DFT results

| Compound | Symmetry | Functional | Modulus of rigidity [GPa] | Young's modulus E [GPa] |
|---|---|---|---|---|
| VRh<sub>2</sub> | Cmcm | r2SCAN | 108 | 283 |
| kesterite-type CZGeSe | - | r2SCAN | 31 | 80 |
| hafnium zirconate | P2<sub>1</sub> | r2SCAN | 112 | 287 |
| InSbSe | P2<sub>1</sub>/m | r2SCAN+rVV10 | 19 | 46 |